Simulation summary

| compound | space group | functional | result |
|---|---|---|---|
| Ca2Mn(BO3)2 | No. 12 | r2SCAN+U | elastic stiffness C11 222 GPa; elastic stiffness C12 69.8 GPa; elastic stiffness C13 84.9 GPa; elastic stiffness C22 254 GPa; elastic stiffness C23 65.9 GPa; elastic stiffness C33 171 GPa |
| Mn2VO5 | C2/c | r2SCAN+U | elastic stiffness C11 239 GPa; elastic stiffness C12 105 GPa; elastic stiffness C13 71.4 GPa; elastic stiffness C22 178 GPa; elastic stiffness C23 64.7 GPa; elastic stiffness C33 150 GPa |
| silver(I) metaphosphate | No. 14 | r2SCAN | elastic stiffness C46 -1.3 GPa |
| EuIr4B4 | No. 86 | r2SCAN | elastic stiffness C11 312 GPa; elastic stiffness C12 168 GPa; elastic stiffness C13 203 GPa; elastic stiffness C33 384 GPa; elastic stiffness C44 88.1 GPa; elastic stiffness C66 99.9 GPa |
| C8H10Br2Cl4N6O2Pd | No. 2 | r2SCAN+rVV10 | elastic stiffness C44 9.3 GPa; elastic stiffness C55 5.1 GPa; elastic stiffness C66 9.2 GPa; elastic stiffness C14 0.8 GPa; elastic stiffness C15 -1.6 GPa; elastic stiffness C16 0.6 GPa |
| SrCu2 | No. 141 | r2SCAN | elastic stiffness C11 76.4 GPa; elastic stiffness C12 34.8 GPa; elastic stiffness C13 40.5 GPa; elastic stiffness C33 90.2 GPa; elastic stiffness C44 24.7 GPa; elastic stiffness C66 27.4 GPa |
| MnGaAl2 | I4/mmm | r2SCAN | elastic stiffness C11 167 GPa; elastic stiffness C12 72.4 GPa; elastic stiffness C13 29.5 GPa; elastic stiffness C33 182 GPa; elastic stiffness C44 44.4 GPa; elastic stiffness C66 62.3 GPa |
| Zn2In3Ga4 | P-1 | r2SCAN | elastic stiffness C44 14.1 GPa; elastic stiffness C55 12.7 GPa; elastic stiffness C66 7.9 GPa; elastic stiffness C14 4.2 GPa; elastic stiffness C15 0.1 GPa; elastic stiffness C16 0.3 GPa |
| LaMg2Cu | No. 63 | r2SCAN | elastic stiffness C44 26.2 GPa; elastic stiffness C55 47.5 GPa; elastic stiffness C66 32.4 GPa |
| gadolinium sesquitelluride | No. 62 | r2SCAN+rVV10 | elastic stiffness C11 106 GPa; elastic stiffness C12 36.6 GPa; elastic stiffness C13 40.1 GPa; elastic stiffness C22 97.3 GPa; elastic stiffness C23 37.9 GPa; elastic stiffness C33 76.1 GPa |
| Ba3Y2Cu2PtO10 | C2/m | r2SCAN | elastic stiffness C11 238 GPa; elastic stiffness C12 77.6 GPa; elastic stiffness C13 87.8 GPa; elastic stiffness C22 219 GPa; elastic stiffness C23 62.9 GPa; elastic stiffness C33 159 GPa |
| TiIrO4 | Pc | r2SCAN | elastic stiffness C46 -37.0 GPa |
| MgVO3 | Pnma | r2SCAN+U | elastic stiffness C44 106 GPa; elastic stiffness C55 133 GPa; elastic stiffness C66 95.8 GPa |
| CaIrN | P42/mmc | r2SCAN | elastic stiffness C11 459 GPa; elastic stiffness C12 58.9 GPa; elastic stiffness C13 60.8 GPa; elastic stiffness C33 91.5 GPa; elastic stiffness C44 35.4 GPa; elastic stiffness C66 28.8 GPa |
| germanium(II) telluride | No. 59 | r2SCAN+rVV10 | elastic stiffness C11 102 GPa; elastic stiffness C12 -1.7 GPa; elastic stiffness C13 32.9 GPa; elastic stiffness C22 152 GPa; elastic stiffness C23 -11.1 GPa; elastic stiffness C33 52.6 GPa |
| nickel bismuthide | No. 63 | r2SCAN | elastic stiffness C11 136 GPa; elastic stiffness C12 78.8 GPa; elastic stiffness C13 80.0 GPa; elastic stiffness C22 125 GPa; elastic stiffness C23 87.0 GPa; elastic stiffness C33 120 GPa |
| indium antimony telluride | No. 71 | r2SCAN+rVV10 | elastic stiffness C44 21.3 GPa; elastic stiffness C55 34.0 GPa; elastic stiffness C66 21.2 GPa |
| barium disulfide | No. 15 | r2SCAN+rVV10 | elastic stiffness C11 70.6 GPa; elastic stiffness C12 26.9 GPa; elastic stiffness C13 29.4 GPa; elastic stiffness C22 52.1 GPa; elastic stiffness C23 33.1 GPa; elastic stiffness C33 61.7 GPa |
| V4O7F5 | No. 1 | r2SCAN+U | elastic stiffness C24 -2.3 GPa; elastic stiffness C25 5.8 GPa; elastic stiffness C26 -3.4 GPa; elastic stiffness C34 -2.1 GPa; elastic stiffness C35 -2.3 GPa; elastic stiffness C36 2.7 GPa |
| BaZrWN4 | No. 11 | r2SCAN | elastic stiffness C46 -10.3 GPa |
| ZnC8O4F4·4H2O | No. 2 | r2SCAN+rVV10 | elastic stiffness C24 0.3 GPa; elastic stiffness C25 -4.2 GPa; elastic stiffness C26 -0.8 GPa; elastic stiffness C34 0.2 GPa; elastic stiffness C35 -30.1 GPa; elastic stiffness C36 11.0 GPa |
| double perovskite strontium aluminum tantalate | No. 225 | r2SCAN | elastic stiffness C11 325 GPa; elastic stiffness C12 120 GPa; elastic stiffness C44 132 GPa |
| Co2GeF8 | No. 2 | r2SCAN+U | elastic stiffness C44 69.3 GPa; elastic stiffness C55 21.1 GPa; elastic stiffness C66 19.5 GPa; elastic stiffness C14 6.0 GPa; elastic stiffness C15 1.6 GPa; elastic stiffness C16 4.3 GPa |
| YMg14Ti | No. 6 | r2SCAN | elastic stiffness C44 18.6 GPa; elastic stiffness C55 15.4 GPa; elastic stiffness C66 38.8 GPa; elastic stiffness C15 18.2 GPa; elastic stiffness C25 -11.1 GPa; elastic stiffness C35 -2.2 GPa |
| La4Ag2C | C2/m | r2SCAN | elastic stiffness C46 1.8 GPa |
| KZn2(BO3)Cl2 | No. 155 | r2SCAN | elastic stiffness C11 95.9 GPa; elastic stiffness C12 38.2 GPa; elastic stiffness C13 19.3 GPa; elastic stiffness C33 28.4 GPa; elastic stiffness C44 7.0 GPa; elastic stiffness C14 3.2 GPa |
| C30H32N2 | P-1 | r2SCAN+rVV10 | elastic stiffness C24 3.9 GPa; elastic stiffness C25 -1.4 GPa; elastic stiffness C26 -0.9 GPa; elastic stiffness C34 -4.6 GPa; elastic stiffness C35 3.8 GPa; elastic stiffness C36 -1.8 GPa |
| BaCoAl4 | No. 51 | r2SCAN | elastic stiffness C11 126 GPa; elastic stiffness C12 43.7 GPa; elastic stiffness C13 23.5 GPa; elastic stiffness C22 130 GPa; elastic stiffness C23 35.5 GPa; elastic stiffness C33 80.2 GPa |
| AgAsSe | No. 62 | r2SCAN+rVV10 | elastic stiffness C11 79.5 GPa; elastic stiffness C12 38.1 GPa; elastic stiffness C13 54.5 GPa; elastic stiffness C22 55.9 GPa; elastic stiffness C23 42.2 GPa; elastic stiffness C33 72.3 GPa |
| MgNiP4O12 | No. 15 | r2SCAN+U | elastic stiffness C46 -4.8 GPa |
| Ru5Al4Sn | No. 123 | r2SCAN | elastic stiffness C11 352 GPa; elastic stiffness C12 146 GPa; elastic stiffness C13 154 GPa; elastic stiffness C33 355 GPa; elastic stiffness C44 126 GPa; elastic stiffness C66 122 GPa |
| Y3Al4Si6 | No. 164 | r2SCAN | elastic stiffness C11 144 GPa; elastic stiffness C12 67.4 GPa; elastic stiffness C13 51.9 GPa; elastic stiffness C33 134 GPa; elastic stiffness C44 55.0 GPa; elastic stiffness C14 12.6 GPa |